DFT results

CoIr3Sb4Se4 (space group #146) by DD-r²SCANH -> calculated bandgap energy 1.32 eV
Mo7Ir (space group I4/mmm) by HSE -> atomic volume 15.2 Å³/atom
W4PdSi5 (space group #123) by GGA-PBEsol -> density of states N(E) averaged over approximately EF ± 0.2 eV 0.686 states/eV per atom, GH 45.13 GPa, Hill-averaged Young's modulus 127.0 GPa, C11 283.9 GPa, C12 209.9 GPa, C13 183.8 GPa
ScGa2N3 (space group #44) by r²SCAN -> heat of formation -0.99 eV per atom
orthorhombic indium orthovanadate, +1.5% shear strain between [010] and [001] by r²SCAN+rVV10 -> E(ε) − E(0) 0.461 meV atom⁻¹, shear stress 0.737 GPa
ordered Ge0.5Sn0.5PbC (space group #119) by HSE -> calculated bandgap energy 0.00 eV
Cs2TeS2 (space group Cmc21) by HSE -> calculated bandgap energy 2.13 eV
KNaTiF6 (space group #149), +3% biaxial strain in the (10-10) plane by HSE -> calculated bandgap energy 7.27 eV